* AuBiTe, slab cut parallel to the (001) plane, about 10 Å thick (on the ordered crystal's own axes): DFT (PBEsol) DOS near E<sub>F</sub> (about ±0.2 eV) 0.375 states/eV per atom
* Ta<sub>3</sub>B<sub>2</sub> (#127), substitutional Cu on the Ta site (12-fold site), 8.33% Cu: r2SCAN+SOC DOS near E<sub>F</sub> (about ±0.4 eV) 0.307 states/eV per atom